Calculated properties

CaPdAlGe2 (I-4m2) by r2SCAN => plasma frequency ω_p 4.49 eV, RMS Fermi velocity 8.45 ×10⁵ m/s, bulk resistivity × electron mean free path 21.0 ×10⁻¹⁶ Ω m², lowest plasma frequency ω_p 3.75 eV, maximum plasma energy ħω_p 4.82 eV, resistivity × MFP along the best axis 18.7 ×10⁻¹⁶ Ω m²
RhMn4Zr5 (#123) by r2SCAN => plasma frequency ω_p 3.64 eV, RMS Fermi velocity 3.23 ×10⁵ m/s, bulk resistivity × electron mean free path 12.8 ×10⁻¹⁶ Ω m², lowest plasma frequency ω_p 0.91 eV, maximum plasma energy ħω_p 4.41 eV, resistivity × MFP along the best axis 8.75 ×10⁻¹⁶ Ω m²